First-principles data

According to TASK, interstitial H near the interface of pseudomorphic Si0.5Ge0.5 on Si(001) (4.1 Å into the Si from interface 1, bonded to 2 Si at charge +1, bonded to 1 Si at charge -1) (remark: one site in one model; a metastable level in HSE06; the same calculation in HSE06 missed its lab check) has an E(+1/0) − EV, with EV of Si0.5Ge0.5 of 0.25 eV and an E(0/-1) − EV, with EV of Si0.5Ge0.5 of 0.09 eV.